Computed values

We ran r2SCAN on Si3N4 in P63/m (β-Si3N4-type structure, in hydrostatic tension) and found that its d(Si–N) of the most stretched bond at mean linear strain ε = 10% is 1.912 Å, its d(Si–N) of the most stretched bond at mean linear strain ε = 12% is 1.954 Å, its d(Si–N) of the most stretched bond at mean linear strain ε = 13% is 2.011 Å and its d(Si–N) of the most stretched bond at mean linear strain ε = 13.5% is 2.052 Å.